| crystal | symmetry | system | functional | result |
|---|---|---|---|---|
| LiTi3O5 | Cm | element: Li | r2SCAN | mean binding energy of lithium in the interstices 1.25 eV atom⁻¹; V_avg for Li intercalation 1.25 V; volume expansion upon Li insertion 1.8 %; energy of the Li-filled structure relative to competing phases 21 meV atom⁻¹; maximum lattice strain upon complete lithium intercalation 2.1 % |
| YCrVO7 | P1 | element: Li | r²SCAN+U | mean binding energy of lithium in the interstices 3.31 eV atom⁻¹; V_avg for Li intercalation 3.31 V; volume expansion upon Li insertion -3.5 %; inserted Li per f.u. 1; energy of the Li-filled structure relative to competing phases 134 meV atom⁻¹ |
| ZnCoF6 | R-3 | element: Li | r²SCAN+U | mean binding energy of lithium in the interstices 6.02 eV atom⁻¹; V_avg for Li intercalation 6.02 V; volume expansion upon Li insertion 12.6 %; inserted Li per f.u. 1; energy of the Li-filled structure relative to competing phases 36 meV atom⁻¹ |
| SrMn(PO4)2 | C2/m | element: Li | r²SCAN+U | mean binding energy of lithium in the interstices 3.55 eV atom⁻¹; V_avg for Li intercalation 3.55 V; volume expansion upon Li insertion 11.0 %; inserted Li per f.u. 2; energy of the Li-filled structure relative to competing phases 29 meV atom⁻¹ |
| SrNiTeO6 | P6322 | element: Li | r²SCAN+U | mean binding energy of lithium in the interstices 3.56 eV atom⁻¹; V_avg for Li intercalation 3.56 V; volume expansion upon Li insertion 7.6 %; inserted Li per f.u. 1; energy of the Li-filled structure relative to competing phases 23 meV atom⁻¹ |
| Co3(P2O7)2 | P21/c | element: Li | r²SCAN+U | mean binding energy of lithium in the interstices 5.02 eV atom⁻¹; V_avg for Li intercalation 5.02 V; volume expansion upon Li insertion 1.6 %; inserted Li per f.u. 0.5; energy of the Li-filled structure relative to competing phases 29 meV atom⁻¹ |
| MnFeNbO6 | R3 | element: Li | r²SCANh | mean binding energy of lithium in the interstices 3.44 eV atom⁻¹; V_avg for Li intercalation 3.44 V; volume expansion upon Li insertion 2.5 %; calculated bandgap of the Li-filled structure 1.83 eV; average voltage V_ave on Li uptake 3.44 V |
| LiNiVO4 | Imma | element: Li | r²SCAN+U | mean binding energy of lithium in the interstices 1.61 eV atom⁻¹; V_avg for Li intercalation 1.61 V; volume expansion upon Li insertion -2.4 %; inserted Li per f.u. 1; energy of the Li-filled structure relative to competing phases 118 meV atom⁻¹ |
| MnCr5O16 | P21/c | element: Li | r²SCAN+U | mean binding energy of lithium in the interstices 4.62 eV atom⁻¹; V_avg for Li intercalation 4.62 V; volume expansion upon Li insertion -6.2 %; inserted Li per f.u. 2; energy of the Li-filled structure relative to competing phases 8 meV atom⁻¹ |